{"compound": "Cu4InP10", "space_group": "R3m", "system": "(10-11) surface", "method": "RPBE", "remark": "on the CuP3 side of (10−11), next to P", "final-state energy EFS for H2 dissociation (adjacent fragments, RPBE) [eV]": -1.02}